Simulation summary

amorphous InGaZnO_x (In/Ga/Zn molar ratio 1/4/1), O vacancy (charge +1; the missing O was bonded to 2 Ga and 1 Zn; nearest metals Ga at 1.7 Å, Zn at 1.7 Å, Ga at 2.9 Å, Ga at 3.1 Å and Ga at 3.3 Å)
functional: HSE06
remark: not checked against measurements; a learned potential made the glass
energy relative to the mean of the two neighbouring charge states (positive if this form is never stable): 0.81 eV

SnO2 (P42/mnm) at a substitutional Br doping level of 5.7×10²⁰/cm³ (1.04% of O positions), periodic array of neutral dopants, at the undoped r2SCAN lattice, site symmetry mm2, no spin-orbit coupling
functional: LAK on r2SCAN geometries
remark: not checked against measurements; another form is close in energy, and other methods may prefer it
Fermi level above the conduction band edge (undoped host with as many electrons in rigid bands): 0.861 eV
density of states at the Fermi level (undoped host with as many electrons in rigid bands): 1.2e+21 per eV per cm³

wurtzite-structure GaN containing 25 at.% strontium and 25 at.% zirconium relative to total cations, stress-free, one quasi-random Ga24Sr12Zr12N48 cell, uniform polarization reversal through the layered hexagonal structure
functional: PBEsol
remark: the same calculation in r2SCAN+rVV10 missed its lab check; real films switch at far lower fields
intrinsic coercive field from the path's steepest slope (forward): 26.3 MV/cm
intrinsic coercive field from the path's steepest slope (backward): 19.7 MV/cm

N replacing O near the interface of SiO2 on the polar Al0.25Ga0.75N surfaces, 5.5 Å into the amorphous SiO2 from interface 2, the N face, (000-1), of Al0.25Ga0.75N against SiO2, at a site bonded to 2 Si
functional: HSE06
remark: one site in one model; its depth differs with its charge; this method missed its lab check; includes rebonding
vertical level above valence band of Al0.25Ga0.75N (charge 0 to -1): 4.23 eV
relaxation energy after the vertical transition (charge 0 to -1): 1.50 eV
vertical level above valence band of Al0.25Ga0.75N (charge -1 to 0): 0.54 eV
relaxation energy after the vertical transition (charge -1 to 0): 2.19 eV
mass-weighted displacement ΔQ between the charge states (0/-1): 12.4 amu^½ Å

rock-salt PbSe (Fm-3m), interstitial Zn
functional: r2SCAN+rVV10 with HSE06 band edges
remark: a further charge may be stable; a lower state may be missing; this method missed its lab check
highest stable charge: 2 e
lowest stable charge: 0.00 e

nitrogen vacancy with an added oxygen atom near the interface of SiO2 deposited on the polar faces of GaN, 5.9 Å into the GaN from interface 2, the N face, (000-1), of GaN against SiO2
functional: HISS
remark: one site in one model; an unsure charge correction; not checked against measurements
binding energy (positive if bound) relative to a free O atom (Fermi level at the VBM of GaN): 6.18 eV

atomic I adsorbed on Ru(0001) precovered with 2.0 CH2CHCHCH2 per nm², 1.02 nm² cell
functional: rev-vdW-DF2
net Bader charge on the adsorbate: -0.23 e
work function change on adsorption: -0.03 eV
highest harmonic wavenumber of the adsorbate: 119 cm-1

shorted capacitor of wurtzite Al0.67Sc0.33N (0001) on Pt(111) and under Zr-ended ZrN(111), 8 cation planes thick, ordered alloy with zigzag chains of the rarer cation, fcc Pt and rock-salt ZrN strained to fit the film, abrupt single-domain model, polarized away from the top interface
functional: PBEsol with a finer k-mesh on r2SCAN+rVV10 geometries
remark: the same calculation in HSE06 missed its lab check
electron barrier (interface that the polarization points away from): 0.75 eV
electron barrier (interface that the polarization points toward): 1.92 eV
hole barrier (interface that the polarization points away from): 2.15 eV
hole barrier (interface that the polarization points toward): 0.98 eV

amorphous oxide of Ga and Zn in the atomic ratio 1:5, Zn atom (bonded to 3 O; to 4 O without the defect; 1.94 Å from the defect) at an O vacancy (charge 0; the missing O was bonded to 5 Zn; nearest metals Zn at 1.9 Å, Zn at 2.0 Å, Zn at 2.1 Å, Zn at 2.4 Å and Zn at 2.6 Å)
functional: HSE06 on r2SCAN geometries
remark: such values missed their lab check; a learned potential made the glass; the sign means little, as η is near 1
quadrupole coupling C_Q of ⁶⁷Zn: -20.9 MHz

a single Re adatom on bare β-Mo2N(001)
functional: transition-state theory on RPBE with rev-vdW-DF2's prefactor
remark: the same calculation in r2SCAN+rVV10 missed its lab check on barriers; the adatom is metastable, as it's lower once it enters or rearranges the surface; functionals disagree on its spin
rate per path of hopping in the easiest direction (25 °C): 2.9e-06 s⁻¹
rate per path of hopping in the easiest direction (100 °C): 0.0097 s⁻¹
rate per path of hopping in the easiest direction (250 °C): 100 s⁻¹
rate per path of hopping in the easiest direction (400 °C): 17000 s⁻¹

TaN (P-6m2), freestanding 1.3 nm thick membrane with (0001) surface orientation, made, 9 atomic layers, both faces Ta-terminated, with 6.7 O atoms/nm² adsorbed in an ordered layer on the top face
functional: PBEsol + non-self-consistent spin-orbit coupling on rescaled r2SCAN geometries
remark: a slightly lower magnetic state may exist
density of states at the Fermi level (per atom of the conductor): 0.289 states/(eV atom)

m-HfO2, complex formed by a Si dopant on a Hf site and a vacant O site, on the O site with 3 Hf neighbours at a mean 2.08 Å, net spin 0 μB at charge -2 and 1 μB at charge -3, in a metastable form at charge -3
functional: DD-r2SCAN
remark: a lower electronic state was found; it has rearranged away from the named sites; one charge is never the lowest (negative U); such barriers missed their lab check, and real ones can be far lower
classical capture barrier from the configuration-coordinate curves (electron capture at charge -2): 0.03 eV
Marcus capture barrier (electron capture at charge -2): 0.04 eV

amorphous Ga-Zn oxide (Ga:Zn = 1:2), O atom (bonded to 2 Ga and 1 Zn at 1.80 to 1.85 Å), defect-free, quenched sample 7
functional: HSE06 on r2SCAN geometries
remark: such values missed their lab check; a learned potential made the glass
quadrupole coupling C_Q of ¹⁷O: 5.23 MHz

uncovered (111) face of rhodium, surface Rh atom (bonded to 9 Rh, and to Cl and Mo of the adsorbate; 0.2 Å above the adsorbate-free surface's top heavy atom; one of 2 alike) beside intact adsorbed MoCl5, coverage 1.01 per nm²
functional: PBEsol ΔSCF on r2SCAN+rVV10 geometries
remark: its lab check passed, but had no case like this; includes a rearrangement of the slab
core-level Rh 3d5/2 binding energy (from the Fermi level, calibrated to one measured line): 307.05 eV
core-level Rh 3d5/2 binding-energy shift (relative to the substrate's own line): -0.16 eV

ZrHfO4 (Pc), complex formed by an Y dopant on a Zr site and a vacant O site, on the O site with 1 Hf + 2 Zr neighbours at a mean 2.11 Å, net spin 1 μB at charge +2 and 0 μB at charge +1
functional: HISS
mass-weighted displacement ΔQ between the charge states (+2/+1): 3.34 amu^½ Å
largest displacement of an atom between the charge states (+2/+1): 0.16 Å

the gas-phase protolysis NbF5 + PH3 → Nb(PH2)F4 + HF
functional: ωB97M-V//ωB97X-D3(BJ)
remark: this method missed its lab check on transition metals' reaction enthalpies
reaction enthalpy at 298 K: 121.0 kJ/mol
Gibbs energy of reaction at 100 °C and 1 bar: 118.7 kJ/mol
Gibbs energy of reaction at 200 °C and 1 bar: 117.6 kJ/mol
Gibbs energy of reaction at 300 °C and 1 bar: 116.3 kJ/mol
Gibbs energy of reaction at 400 °C and 1 bar: 114.9 kJ/mol